Computed values

Formula	Space group	System	Functional	Result
ZrS$_2$	Fd$\bar{3}$m	-	r²SCAN	polycrystalline shear modulus in the Voigt-Reuss-Hill approximation 30.05 GPa; isotropic Young's modulus in the Voigt–Reuss–Hill (VRH) scheme 73.58 GPa; second-order elastic constant C$_{11}$ 72.60 GPa; second-order elastic constant C$_{12}$ 30.38 GPa; second-order elastic constant C$_{44}$ 38.08 GPa
ordered ZnSe$_{0.25}$Te$_{0.75}$	Pmm2	-	N12	polycrystalline shear modulus in the Voigt-Reuss-Hill approximation 25.39 GPa; isotropic Young's modulus in the Voigt–Reuss–Hill (VRH) scheme 65.27 GPa; Voigt-Reuss-Hill Poisson ratio ν$_{VRH}$ 0.285; longitudinal sound speed in the polycrystalline material 3.879 km s⁻¹; transverse wave speed c$_T$ in a polycrystalline solid 2.126 km s⁻¹
Sr2ScAlO6	Fm-3m	-	PET-OMAD-S (machine-learned potential)	polycrystalline shear modulus in the Voigt-Reuss-Hill approximation 61.93 GPa; isotropic Young's modulus in the Voigt–Reuss–Hill (VRH) scheme 162.7 GPa; second-order elastic constant C$_{11}$ 270.6 GPa; second-order elastic constant C$_{12}$ 83.20 GPa; second-order elastic constant C$_{44}$ 46.66 GPa; Voigt-Reuss-Hill Poisson ratio ν$_{VRH}$ 0.314
TaAs	I4$_1$md	under 4 GPa pressure	GGA-PBEsol	polycrystalline shear modulus in the Voigt-Reuss-Hill approximation 104.3 GPa; isotropic Young's modulus in the Voigt–Reuss–Hill (VRH) scheme 268.2 GPa; second-order elastic constant C$_{11}$ 330.0 GPa; second-order elastic constant C$_{12}$ 186.3 GPa; second-order elastic constant C$_{13}$ 147.1 GPa; second-order elastic constant C$_{33}$ 275.3 GPa
Hf$_2$GeAs$_3$	P$\bar{4}$m2	-	SevenNet-0 (machine-learned potential)	polycrystalline shear modulus in the Voigt-Reuss-Hill approximation 28.44 GPa; isotropic Young's modulus in the Voigt–Reuss–Hill (VRH) scheme 79.05 GPa; second-order elastic constant C$_{11}$ 178.5 GPa; second-order elastic constant C$_{12}$ 116.7 GPa; second-order elastic constant C$_{13}$ 83.95 GPa; second-order elastic constant C$_{33}$ 158.2 GPa
HfTi$_2$SiC$_4$	P3m1	-	PET-OMat-S+D3(BJ) (machine-learned potential)	polycrystalline shear modulus in the Voigt-Reuss-Hill approximation 42.31 GPa; isotropic Young's modulus in the Voigt–Reuss–Hill (VRH) scheme 116.8 GPa; second-order elastic constant C$_{11}$ 245.9 GPa; second-order elastic constant C$_{12}$ 128.1 GPa; second-order elastic constant C$_{13}$ 138.2 GPa; second-order elastic constant C$_{33}$ 177.9 GPa
CdZn3Se3Te	P3m1	-	SevenNet-0 (machine-learned potential)	polycrystalline shear modulus in the Voigt-Reuss-Hill approximation 10.65 GPa; isotropic Young's modulus in the Voigt–Reuss–Hill (VRH) scheme 29.71 GPa; second-order elastic constant C$_{11}$ 63.15 GPa; second-order elastic constant C$_{12}$ 37.96 GPa; second-order elastic constant C$_{13}$ 33.33 GPa; second-order elastic constant C$_{33}$ 90.20 GPa
Nb2RhSi2	P4/mbm	-	PET-OMat-S (machine-learned potential)	polycrystalline shear modulus in the Voigt-Reuss-Hill approximation 106.4 GPa; isotropic Young's modulus in the Voigt–Reuss–Hill (VRH) scheme 269.0 GPa; second-order elastic constant C$_{11}$ 323.2 GPa; second-order elastic constant C$_{12}$ 115.7 GPa; second-order elastic constant C$_{13}$ 148.7 GPa; second-order elastic constant C$_{33}$ 244.8 GPa